| compound | space group | system | method | remark | result |
|---|---|---|---|---|---|
| the aqueous cleavage of the Si-O bond of Si(OH)F2-OH by HF | - | 3 further explicit waters, etchant at 1 mol/L, associative path | ωB97M-V/C-PCM//B3LYP-D4 | this method missed its lab check; the vibrations don't confirm a saddle | ΔG(TS3, Si–O cleavage) vs. separated reactants at 25 °C 19.5 kJ mol⁻¹ |
| monoclinic ZrO2 | P21/c | F on O's site next to Y on Zr's site, charge -1, spin 1/2, on the O site with 3 Zr at a mean 2.09 Å, about C1 symmetry, nucleus: Zr with 7 O at 2.08 to 2.26 Å, 3.24 Å from the atom with the most spin | PBEsol on HSE06 geometries | hardly checked against measurements for such a metal; much of the isotropic part may be the PAW potential's error; the isotropic part is numerically unsure by about 3 MHz; the orbital term is left out, and may be large; the isotropic part lacks core polarization | isotropic component of the ⁹¹Zr hyperfine tensor 22.6 MHz |
| Ge_Ta in ε-TaN(10-11) (N termination, site depth 3.7 Å) | - | - | rev-vdW-DF2 | metastable, as a structure with a displaced host atom lies lower | r(Ge–nearest Ta) 2.90 Å |
| a-Ga2O3 | - | O atom (bonded to 3 Ga; 3.05 Å from the defect) at interstitial H (charge +1; as a hydroxyl; nearest metals Ga at 2.4 Å, Ga at 2.5 Å, Ga at 3.0 Å, Ga at 3.1 Å and Ga at 3.2 Å) | HSE06 on r2SCAN geometries | such values missed their lab check; a learned potential made the glass | nuclear quadrupole coupling constant C_Q of ¹⁷O 6.13 MHz |
| initially clean Rh(111) after adsorption of 4.0 N atoms per nm² | - | reaction 1/2 N2(g) → N(surface), 0.75 nm² supercell | RPBE//r2SCAN+rVV10 | r2SCAN+rVV10 missed its lab check; its electronic state is in doubt; r2SCAN+rVV10's magnetism here may be an artefact | mean differential reaction energy over the range from zero to this coverage 0.06 eV; mean reaction energy between 1.3 nm⁻² and this coverage 0.10 eV |
| bare Ge(100) in the p(2×2) buckled-dimer reconstruction | - | S atom (bonded to 2 C) of intact adsorbed thiophene, coverage 0.78 × 10¹⁴ cm⁻² | r2SCAN ΔSCF on r2SCAN+rVV10 geometries | not checked against measurements; less sure, as electrons probably drifted into a level that the hole pulls down | core-level S 2p3/2 binding-energy shift (relative to S bonded to 2 C in gaseous thiophene) -2.37 eV; final-state (screening) part of the S 2p3/2 shift (relative to S bonded to 2 C in gaseous thiophene) -2.45 eV |
| MgZn3Se4 | P-43m | substitutional W on the Mg site (W_Mg), atomically ordered alloy | r2SCAN with HSE06 band edges | spin-orbit coupling matters here, and is left out; less sure for a partly filled d or f shell; a charge may not be stable; an unsure finite-size correction; the host's gap may be too narrow | triple donor level (2+/3+) above E_v 0.01 eV; triple donor level (2+/3+) below E_c 2.63 eV |
| gaseous CrO2I2 | - | name: diiododioxochromium | binary-encounter-Bethe (BEB) theory on G0W0 levels//ωB97X-D3(BJ) | not checked against measurements | electron-impact total ionization cross section (TICS) at 10 eV 0.0117 Å²; electron-impact total ionization cross section (TICS) at 12 eV 1.06 Å²; electron-impact total ionization cross section (TICS) at 15 eV 3.59 Å²; electron-impact total ionization cross section (TICS) at 20 eV 7.48 Å²; electron-impact total ionization cross section (TICS) at 30 eV 12.3 Å²; electron-impact total ionization cross section (TICS) at 50 eV 15.8 Å² |
| aqueous conversion of [Ni(C6H18N4)(H2O)2]²⁺ (octahedral, triplet, ligand bound by 4 amine N) to [Ni(C6H18N4)(H2O)]²⁺ (square pyramidal, triplet, ligand bound by 4 amine N) | - | balanced by liquid water; ligand, in any protonation state: triethylenetetramine | r2SCAN-D4/SMD//B3LYP-D4 with no outer waters | not checked against measurements | standard Gibbs energy change at 25 °C 8.1 kJ mol⁻¹ |
| nitrided SiO2 on Si0.75Ge0.25(110) strained to Si | - | O atom (bonded to 2 Si at 1.61 to 1.64 Å with an angle of 159°; 3.1 Å from the defect's centre; 0.7 Å into the amorphous SiO2 from the interface) at a Si dangling bond (backed by two Si and one Ge) (charge 0; spin moment 1 μB; 0.7 Å into the Si0.75Ge0.25 from the interface) in a stack | HSE06 hybrid DFT | one small model of the interface | IAO partial charge on O in the ground state -0.90 e |
| bare Pd(111) | - | O atom (bonded to C, and to Pd of the surface; accepting an H bond from O) of intact adsorbed hexafluoroacetylacetone (enol), coverage 0.95 per nm² | r2SCAN on r2SCAN+rVV10 geometries | - | Bader charge on O in the ground state -1.09 e; atoms-in-molecules (AIM) charge on O with the core vacancy present and its charge counted -0.72 e; core-hole-induced increase in the adsorbate's Bader electron count (overestimates CT) 0.74 |
| the reaction chd* → cyclo[CH2CHCHCHCHCH]* + H* on Ru(0001) precovered with 2.9 PF3 per nm² | - | 1.02 nm² cell, chd: 1,3-cyclohexadiene | optB88-vdW//rev-vdW-DF2 | the same calculation in rev-vdW-DF2 missed its lab check on clean surfaces' barriers | transition-state energy relative to the adsorbed reactant 0.13 eV; transition-state energy relative to that on the clean surface, both referenced to the gas phase 0.02 eV |